Calculated properties

Q: What does r2SCAN meta-GGA give for the 99Ru Mössbauer resonance in O5Ru2 (C2/m)?
A: The chemical isomer shift of Ru relative to ruthenium metal is -0.01 mm/s, the Ru quadrupole interaction eQV_zz is 0.62 mm/s, the principal EFG component V_zz at the Ru site is 7.96 ×10²¹ V/m² and the EFG asymmetry parameter η at the Ru site is 0.90.

Task: estimate the r2SCAN meta-GGA result for GeInPb2S5 (Cmc21).
Answer: 3p-projected local density of states at the Fermi level per eV per sulfur atom 0.066

Q: What does r²SCAN+U give for Br6CaCs2Pu (Fm-3m)?
A: The magnetization M is 0.60 μB/atom.

Q: What does r2SCAN meta-GGA give for KO8V3 (P21/m)?
A: The stiffness coefficient c44 is 1.9 GPa, the stiffness coefficient c55 is 14.0 GPa, the stiffness coefficient c66 is 39.5 GPa, the stiffness coefficient c15 is 11.4 GPa, the stiffness coefficient c25 is 10.9 GPa and the stiffness coefficient c35 is 7.2 GPa.

Q: What does r2SCAN meta-GGA give for CuNi3Y3 (Cmcm)?
A: The 4d-projected local density of states at the Fermi level per eV per yttrium atom is 0.76, the 3d-projected local density of states at the Fermi level per eV per nickel atom is 0.32 and the 3d-projected local density of states at the Fermi level per eV per copper atom is 0.10.

Task: estimate the r²SCAN+SOC result for ClF4NO (I4cm).
Answer: energy separation of the spin-split valence bands 0.00 meV and conduction band spin-splitting energy 0.00 meV

Task: estimate the r²SCAN+rVV10 shifted to the HSE06 gap result for C18H15Cl2N3O2 (P-1).
Answer: n(0) 1.78, optical permittivity ε_opt 3.17, index of refraction at 589 nm 1.83, double refraction at long wavelengths 0.138, birefringence Δn at 589 nm 0.148 and reciprocal dispersive power 20

Task: estimate the r²SCAN+rVV10 result for LaOSnTe2 (P4/nmm).
Answer: Drude plasma frequency 3.62 eV, Fermi-surface rms average of v_F 8.63 ×10⁵ m/s, bulk resistivity × electron mean free path 36.6 ×10⁻¹⁶ Ω m², smallest principal plasma frequency 0.22 eV, max. plasma freq. 4.43 eV and ρ_0λ along the best axis 24.5 ×10⁻¹⁶ Ω m²

Task: estimate the r2SCAN meta-GGA result for the 193Ir Mössbauer spectrum of MgHf2Co2Ir2Al (P-4m2).
Answer: chemical isomer shift of Ir relative to iridium metal 1.35 mm/s

Q: What does r2SCAN meta-GGA give for Ti2Cu4Zn3 (P-3m1)?
A: The ρλ product along the least favorable axis is 18.6 ×10⁻¹⁶ Ω m².

Q: What does r²SCAN+rVV10 give for Ce2CuRbTe4 (Cmcm)?
A: The unsigned quadrupole coupling constant (QCC) of Cu is 9.97 MHz and the highest NQR transition frequency for Cu is 5.55 MHz.

Q: What does r²SCAN+rVV10 shifted to the HSE06 gap give for CaSb4Sr5 (C2/m)?
A: The computed absorption onset relative to the band gap is 0.29 eV, the photon energy at which the direct absorption coefficient reaches 10 μm⁻¹ is 1.95 eV, the linear absorption coefficient (direct transitions, 589 nm) is 17 per μm and the ideal PCE at 0.5 μm absorber thickness (direct transitions only) is 11.2 %.